{"compound": "Ta3La on amorphous HfO2", "method": "DFT-r2SCAN", "remark": "a learned potential made the glass; this method failed a lab check: effective work function on HfO₂", "effective work function (EWF) [eV]": 3.26}
{"compound": "Pm-3m MgAu(111) on P4/mmm FePt(101)", "method": "r2SCAN+rVV10", "interfacial work of separation [J m-2]": 2.55, "shortest interatomic distance across the interface [Å]": 2.64, "contact potential Vc [eV]": -0.455}
{"compound": "Li3NbO4(110) deposited on Pb2O3(10-1)", "method": "r2SCAN+rVV10 with HSE06 band edges", "valence band step from the substrate to the film [eV]": -1.10, "conduction band step from the substrate to the film [eV]": 2.39}
{"compound": "rock-salt NbN(100)/GaAs(110) stack", "method": "r2SCAN+rVV10 with HSE06 band edges", "remark": "this method failed a lab check: a barrier's change between two metals on one substrate", "Ec − EF at the interface [eV]": 0.975, "EF − Ev at the interface [eV]": 0.330, "expt.": "NbN on GaAs: Schottky barrier for electrons = 0.73 eV (n-type, after 800 C 10 s anneal, I-V)"}
{"compound": "Mo0.75W0.25Te2 on PtSSe", "method": "r2SCAN+rVV10 with HSE06 band edges", "conduction band step from the bottom layer to the top layer [eV]": 0.202}
{"compound": "R-3m MgAl2Se4(0001) on R-3m GeSb2Te4(0001)", "method": "r2SCAN+rVV10 with HSE06 band edges", "valence band step from the substrate to the film [eV]": -0.637, "conduction band step from the substrate to the film [eV]": 1.09}
{"compound": "zinc-blende BN(110) grown on TiCoSb(110)", "method": "r2SCAN+rVV10", "interfacial work of separation [J m-2]": 1.09, "shortest interatomic distance across the interface [Å]": 1.97, "interface dipole potential [eV]": 1.12}
{"compound": "Tl(10-10) grown on NbGa3(112)", "method": "r2SCAN+rVV10", "interfacial work of separation [J m-2]": 1.25, "shortest interatomic distance across the interface [Å]": 2.82, "contact potential Vc [eV]": -0.742}
{"compound": "SrMoO4(001) grown on GaAs(110), lattice match 2", "method": "r2SCAN+rVV10", "interfacial work of separation [J m-2]": 0.529, "shortest interatomic distance across the interface [Å]": 2.07, "interface dipole potential [eV]": -0.945}
{"compound": "magnesium carbodiimide", "space_group": "R-3m", "method": "DFT-r2SCAN", "K0 [GPa]": 106}
{"compound": "Cu2HgGeS4(110) deposited on Ca2Si(011)", "method": "r2SCAN+rVV10 with HSE06 band edges", "valence band step from the substrate to the film [eV]": -0.700, "conduction band step from the substrate to the film [eV]": -0.294}
{"compound": "ScN(100) deposited on MgO(100)", "method": "r2SCAN+rVV10 with HSE06 band edges", "valence band step from the substrate to the film [eV]": 2.31, "conduction band step from the substrate to the film [eV]": -3.46}
{"compound": "Rb2Se3(110) grown on Ge(111)", "method": "r2SCAN+rVV10", "interfacial work of separation [J m-2]": 0.664, "shortest interatomic distance across the interface [Å]": 2.48, "interface dipole potential [eV]": -1.62}
{"compound": "LiO(0001) grown on SnS2(0001), lattice match 2", "method": "r2SCAN+rVV10", "interfacial work of separation [J m-2]": 0.420, "shortest interatomic distance across the interface [Å]": 2.44, "interface dipole potential [eV]": -1.98}
{"compound": "R-3c AlF3(0001) on C2/c Ta2O5(100)", "method": "r2SCAN+rVV10 with HSE06 band edges", "valence band step from the substrate to the film [eV]": -3.21, "conduction band step from the substrate to the film [eV]": 2.85}
{"compound": "Pd(111) on B-type pentoxide-type Ta2O5(110)", "method": "r2SCAN+rVV10", "interface spacing [Å]": 2.02}
{"compound": "YScO3(100) grown on HfGeTe4(010)", "method": "r2SCAN+rVV10", "interfacial work of separation [J m-2]": 0.397, "shortest interatomic distance across the interface [Å]": 2.54, "interface dipole potential [eV]": -0.310}
{"compound": "MgNi on top of a-HfO2", "method": "r2SCAN with HSE06 band edges", "remark": "a learned potential made the glass; doubtful", "EF − Ev at the interface [eV]": 4.45}
{"compound": "Cd2Ge2AsP3", "space_group": "C2", "method": "HSE06 with spin-orbit coupling where it matters, over all directions", "average electron effective mass [m₀]": 0.10}
{"compound": "Fm-3m TiN(100) on Pnma BaCu2Se2(100)", "method": "r2SCAN+rVV10 with HSE06 band edges", "remark": "this method failed a lab check: a barrier's change between two metals on one substrate", "Ec − EF at the interface [eV]": 0.488, "EF − Ev at the interface [eV]": 1.20}
{"compound": "F-43m ZnTe(110) on Fm-3m MgO(100)", "method": "r2SCAN+rVV10 with HSE06 band edges", "valence band step from the substrate to the film [eV]": 1.17, "conduction band step from the substrate to the film [eV]": -3.49}
{"compound": "LaPt2(111) grown on Ge4As2Te7(0001)", "method": "r2SCAN+rVV10", "shortest interatomic distance across the interface [Å]": 2.49}
{"compound": "zinc-blende BN(110) deposited on ScNiBi(110)", "method": "r2SCAN+rVV10 with HSE06 band edges", "valence band step from the substrate to the film [eV]": -2.92, "conduction band step from the substrate to the film [eV]": 2.66}
{"compound": "Cu2SnTe3(010)/CoCr2O4(110) stack", "method": "r2SCAN+rVV10 with HSE06 band edges", "remark": "this method failed a lab check: a barrier's change between two metals on one substrate", "Ec − EF at the interface [eV]": 1.75, "EF − Ev at the interface [eV]": 2.11}